Computed values

formula & case & functional & remark & result \\
\hline
Σ19 (116)[1-10] symmetric tilt grain boundary in fcc Rh & - & r²SCAN & this method missed its lab check & GB energy 1.414 J m-2; V_exc/A 0.26 angstrom \\
layered hexagonal (held flat) AlN with In on 8.33% of the cation sites, with the dopants filling whole columns along c & stress-free, Al44In4N48 cell & HSE06 on r²SCAN+rVV10 geometries & not checked against measurements & VBO vs. wurtzite phase, anion-site alignment 1.24 eV; conduction-band offset relative to the wurtzite phase, aligned at the anions 0.34 eV \\
amorphous In-Ga-Zn oxide (In:Ga:Zn = 4:2:3) & O atom (bonded to 1 Ga and 2 Zn at 1.82 to 1.92 Å), defect-free, quenched sample 3 & HSE06 on r²SCAN geometries & such values missed their lab check; a learned potential made the glass; the sign means little, as η is near 1 & nuclear quadrupole coupling constant C_Q of ¹⁷O -4.82 MHz \\
Ga(C2H3O3)(H2O)4²⁺ (aq) & octahedral, singlet, ligand bound by 1 alcohol OH and 1 carboxyl O, protonated at coordinated alcohol O; ligand, in any protonation state: glycolate & B3LYP-D4/C-PCM with no outer waters & - & r(O–H) for the most positive H 0.975 angstrom; zero-point vibrational energy 415.5 kJ/mol; Ga coordination number 6 \\
amorphous indium gallium zinc oxide with an atomic ratio of In:Ga:Zn = 2:1:2 & O atom (neighbours Zn at 2.00 Å (which has 4 O), In at 2.05 Å (6 O), In at 2.09 Å (5 O)), quenched, defect-free, sample ID 3, 1 eV broadening applied, energy calibrant: measured ZnO peak & r²SCAN with a full core hole & not checked against measurements; a learned potential made the glass & O K-edge XAS peak cross-section (1st of 3 peaks) 0.66 Mb; O K-edge XANES peak height (absolute cross section, 2nd of 3 peaks) 0.70 Mb; σ_abs at the 3rd of 3 O K-edge peaks 0.78 Mb \\
Rh(111) substrate with a pseudomorphic Re coating & - & GGA-PBEsol & the same calculation in r2SCAN+rVV10 missed its lab check on wetting & incremental formation energy per atom of layer 1 vs. unstrained bulk metal (negative values indicate wetting) 0.20 eV; energy change per atom on transferring metal from its unstrained bulk to monolayer 2 -0.06 eV; energy change per atom on transferring metal from its unstrained bulk to monolayer 3 -0.01 eV; surface energy change Δγ at 1 ML, with the film metal referenced to its bulk 0.53 J m-2; average energy per atom to desorb the whole first monolayer as free atoms 8.58 eV; overlayer-to-subsurface energy difference per atom, E_sub − E_surf, for the first ML capped by one substrate layer -0.70 eV \\
a-InGaZnO4 at a low density of 5.24 g/cm³ & O atom (bonded to 1 In, 1 Ga and 2 Zn; 2.70 Å from the defect) at an O vacancy (charge +2; the missing O was bonded to 1 In, 1 Ga and 2 Zn; nearest metals In at 2.3 Å, Zn at 2.4 Å, Zn at 2.5 Å, Ga at 2.8 Å and Zn at 3.4 Å) & r²SCAN & not checked against measurements; a learned potential made the glass; without the cell's charged background, about 0.2 eV higher per unit of positive charge; with the core hole its sign may differ & O 1s BE shift (initial state only) vs. mean O BE of the defect-free film 0.59 eV; initial-state O 1s core-level shift (CLS) from the same atom's binding energy in the pristine structure 0.37 eV \\
monoclinic hafnium dioxide & erbium at the hafnium position & r²SCAN with HSE06 band edges + a polaron self-interaction correction & a charge may not be stable; such peaks were too low in GaN; this method missed its lab check on levels & emission peak energy for radiative electron capture in charge state 0 3.86 eV \\